chlorine-terminated germanium (100)-(2×1) with one chlorine atom at each end of every dimer, band of the Ge-Cl stretch of Cl bonded to Ge (8 modes per cell), supercell cross-section 1.3 nm² | r2SCAN+rVV10 | harmonic freq. (intensity-weighted avg.) 417 1/cm
Si2N2O in Cmc21, P on Si's site next to P on Si's site, charge +1, spin 1/2, about C1 symmetry, nucleus: Si with 1 O at 1.61 Å and 3 N at 1.71 to 1.75 Å, 3.01 Å from the atom with the most spin | HSE06 hybrid DFT (remark: this charge is never the stable one) | local spin population from Voronoi analysis 0.009 electrons | N$_{s}$↑ − N$_{s}$↓ in the atom's PAW sphere 0.002 electrons | p-orbital spin population in the atom's PAW sphere 0.004 electrons | d-projected spin magnetization within the atom's PAW sphere 0.002 electrons
step NH$_{3}$* → NH$_{2}$* + H* on N-precovered CsCl-type RuSi(110) (Ru/Si termination, 6.2 N nm⁻²), cell cross-section 0.97 nm^2 | harmonic transition-state theory on optB88-vdW//rev-vdW-DF2 (remark: the same calculation in rev-vdW-DF2 missed its lab check on clean surfaces' barriers; the surface itself rearranges) | log10 of the forward rate constant in s⁻¹ at 200 °C 1.1 | log10 of the forward rate constant in s⁻¹ at 300 °C 3.2 | log10 of the forward rate constant in s⁻¹ at 400 °C 4.7
cubic CaF$_{2}$, vacancy–In defect pair (VCa–InCa), lowest-energy state along the hop path | r2SCAN meta-GGA (remark: not checked against measurements) | relaxation volume ΔV$_{rel}$ of the -1 charge state, Fermi energy at the valence band edge 4.9 Å³ | relaxation volume of the defect with charge -1, electron chemical potential at the CBM -5.8 Å³
(101) surface of α-cristobalite SiO$_{2}$ with 4.9 Q³ silanols/nm², band of the bend of OH bonded to Sn (mixed with the Si-O stretch of OH bonded to Si; motion of the slab's own bonds; the higher in wavenumber of 2 such; one mode per cell) at the reacting site before the step Sn-O-H* + HfCl4 → Sn-O-HfCl3* + HCl (earlier: SnCl4 binds at O-H and loses Cl as HCl, then H2O replaces the grafted group's Cl with OH, releasing HCl (three times)), supercell cross-section 1.6 nm² | DFT (PBEsol) (remark: not checked against measurements; rough, from few k-points) | IR band intensity per simulation cell (sum over both field directions parallel to the surface) 66 km/mol
gaseous Ga2(CH2SiMe3)4(dmae)2 (CH2SiMe3 has SMILES C[Si](C)(C)[CH2-]), from the C2/c structure with 2 formula units per primitive unit cell, hypothetical, modelled on the In analogue's crystal packing | rev-vdW-DF2 | dipole moment μ 1.33 D | mean bond length ⟨d(Ga–O)⟩ 2.020 Å | mean bond length ⟨d(Ga–C)⟩ 1.989 Å | mean bond length ⟨d(Ga–N)⟩ 2.665 Å
argutite (GeO$_{2}$), H–vacancy defect pair (H$_{i}$–v$_{Ge}$), charge -3, Cs symmetry, atom: the defect's H, with 1 O as neighbours | r2SCAN meta-GGA | Einstein wavenumber ν̃_E in the stiffest direction with the remaining atoms held fixed 3272 1/cm | Einstein wavenumber along the intermediate principal axis (all other atoms fixed) 1162 1/cm | ν̃_E (softest axis, all other atoms fixed) 412 1/cm
the aqueous cleavage of the Si-N bond of SiH(OH)2-NHSiH3 (a cluster model of silicon nitride) by HF with H3PO4, 3 further explicit waters, etchant at 1 mol/L, its parts already together, associative path | PBE0-D3(BJ)/SMD//B3LYP-D4 (remark: this method missed its lab check) | free energy of the pre-reaction complex with respect to the isolated reactants at 25 °C 10.7 kJ mol⁻¹ | Gibbs free energy of the first transition state (Si-F bond formation and 2 H transfers) relative to the separated reactants at 25 °C 38.9 kJ mol⁻¹ | relative Gibbs energy of the intermediate adduct (25 °C, separated reactants taken as zero) -15.7 kJ mol⁻¹ | Gibbs free energy of the product complex relative to the separated reactants at 25 °C -54.6 kJ mol⁻¹
C$_{2}$H$_{5}$* on C$_{6}$H$_{6}$-precovered Mo(110), 1.7 C$_{6}$H$_{6}$ nm⁻², cell cross-section 1.75 nm^2 | rev-vdW-DF2 | shortest C–Mo bond length between adsorbate and surface 2.27 Å | shortest H–Mo bond length between adsorbate and surface 2.08 Å | d$_{max}$(C-H) within the adsorbate 1.16 Å | C–C bond length in the adsorbate 1.52 Å
monoclinic ZrO$_{2}$ in P2$_{1}$/c, Cl–C defect pair (ClO–CO), global-minimum configuration found for each charge state | r2SCAN meta-GGA (remark: its two charges lie on unlike sites or axes; not checked against measurements) | (-1/+3) defect level above the top of the valence band 2.12 eV | ∂(ε(+3/-1) − E$_{VBM}$)/∂P 27 meV/GPa | linear pressure coefficient of E$_{CBM}$ − ε(+3/-1) -26 meV/GPa
combined attack of HF and H$_{3}$O⁺ on an YF$_{2}$(H$_{2}$O)-OY(OH)$_{2}$(H$_{2}$O) cluster representing Y$_{2}$O$_{3}$ with Y–O bond rupture in aqueous medium, 3 additional explicit water molecules, 1 M preassociated etchant, incoming ligand binds to the metal first | LC-ωPBE-D3(BJ)/SMD//B3LYP-D4 (remark: this method missed its lab check; includes the metal's uptake of water; the metal may hold too few waters; forms with a further bridge, which can be much lower, were left out) | free energy of the pre-reaction complex with respect to the isolated reactants at 25 °C -190.7 kJ mol⁻¹ | ΔG$_{TS1}$ relative to the sum of the isolated reactants (Y–F bond making, T = 25 °C) -168.0 kJ mol⁻¹ | Gibbs free energy of the product complex relative to the separated reactants at 25 °C -195.1 kJ mol⁻¹
Zn2SnO4 in P4122, As on O's site, on the 8d site with 3 Zn + 1 Sn neighbours at a mean 2.04 Å | DD-RSH-CAM (remark: the host's gap may be too wide; this method missed its lab check) | (+3/+5) defect level above the top of the valence band 2.87 eV | (+3/+5) defect level below the bottom of the conduction band 1.91 eV | (+1/+3) defect level above the top of the valence band 3.12 eV | (+1/+3) defect level below the bottom of the conduction band 1.66 eV
rhombohedral LaAlO$_{3}$, Sb interstitial migration, path: the lowest for long-range travel, charge +3 | r2SCAN meta-GGA (remark: rough, as the host's stress is far from linear; a rival form or path lies close; an unconfirmed saddle; not checked against measurements) | pressure derivative of the migration barrier, dE_m/dP 5.7 Å³ | rate of change of the diffusion barrier with equibiaxial tensile strain in the (001) plane -110 meV/% | (∂E$_{m}$/∂ε)_min over orientations, uniaxial stress along [100], tension positive -88 meV/% | highest change in migration barrier per unit tensile strain over all orientations, uniaxial stress along [100] 38 meV/%
metal-insulator-metal stack (amorphous HfO$_{2}$, TaN(001) electrodes, O excess of 4.8 atoms/nm²), O atom (bonded to 2 Hf at 2.01 to 2.18 Å and 1 Ta at 2.03 Å; 2.2 Å from the defect's centre; 2.1 Å into the amorphous HfO2 from the electrode's outer plane) at interstitial H (1.8 Å into the amorphous HfO2 from the electrode's outer plane) in a stack | PBEsol ΔSCF on r2SCAN geometries (remark: atoms' shifts narrowly missed their lab check; one small model of the interface; the stack has a lower, rebuilt form) | ΔBE (O 1s, same atom, with defect minus without) -0.28 eV | O 1s ΔBE, initial-state part (with defect minus without, same atom) -0.32 eV | core-hole screening contribution to the O 1s shift with respect to the same atom in the absence of the defect 0.04 eV
gaseous GeH(OMe), name: hydrido(methoxo)germanium | binary-encounter-Bethe (BEB) theory on G0W0 levels//ωB97X-D3(BJ) (remark: not checked against measurements) | σ$_{ion}$ (total, electron impact, 10 eV) 0.125 Å² | σ$_{ion}$ (total, electron impact, 12 eV) 0.697 Å² | σ$_{ion}$ (total, electron impact, 15 eV) 1.77 Å² | σ$_{ion}$ (total, electron impact, 20 eV) 3.80 Å² | σ$_{ion}$ (total, electron impact, 30 eV) 6.56 Å² | σ$_{ion}$ (total, electron impact, 50 eV) 8.62 Å²
cubic In$_{2}$O$_{3}$, Zn–N defect pair (ZnIn–NO), charge +3, C1 symmetry, local vibrational mode: the highest of 3 | r2SCAN meta-GGA | mode kinetic energy fraction on the defect N 0.56 | fraction of the mode's kinetic energy on one O atom 1.34 Å from the defect N atom 0.24 | fraction of the mode's kinetic energy on one O atom 1.35 Å from the defect N atom 0.20 | tilt of the defect N atom's oscillation direction away from ⟨100⟩ 22 °